With r²SCAN, we obtain for HfZrN2 (C2/m) a density of states within about 0.2 eV of the Fermi level of 0.241 states/eV per atom.

Calculations on BiSbTe3 (#156) (at 2 GPa) with r2SCAN+D3(BJ) yield a change in volume of -5.262 %.

Calculations on BaLa3P3S (#187) with PBE0 yield a computed smallest direct gap of 2.458 eV.

With r²SCAN, we obtain for Rb2CsScF6 (#87) (-2.4% biaxial strain in the (110) plane) a mean electron effective mass of 0.52 m_e.

Calculations on Li2TaNbO6 (R-3) with GGA-PBEsol (remark: without LO-TO splitting) yield a highest zone-center phonon frequency of 890 cm-1.

Calculations on LaYAl2O6 (#44) with GGA-PBE yield a formation energy of -3.3 eV/atom.

With revPBE, we obtain for Li2CuO2 (C2/c) (remark: doubtful: it includes the strain energy of another functional's geometry) an energy relative to the Immm order of 140.3 meV/atom.

With MACE-MPA-0 (machine-learned potential), we obtain for SrMgO2 (P4/mmm) a bulk modulus of 102 GPa.

Calculations on a sheet of BiTeI (+2% biaxial strain in its plane) with GGA-PBEsol (remark: doubtful) yield an ionization energy of 6.0 eV.

With EAM (force field), we obtain for TiMoCo4 (P-6m2) (remark: without LO-TO splitting) a highest zone-center phonon frequency of 401 cm-1.

Calculations on cubic BaZrO3 (+1.2% uniaxial strain along [001]) with MACE-MPA-0 (machine-learned potential) yield an energy relative to the unstrained cell of 1.649 meV/atom and a uniaxial stress, positive in tension of 2.809 GPa.

With MACE-MPA-0 (machine-learned potential), we obtain for Zr2V3N5 (#166) a shear modulus (Hill average) of 104.5 GPa, a Young's modulus (Hill average) of 274.4 GPa, an elastic constant C11 of 355.2 GPa, an elastic constant C12 of 167.2 GPa, an elastic constant C13 of 190.2 GPa and an elastic constant C33 of 411.1 GPa.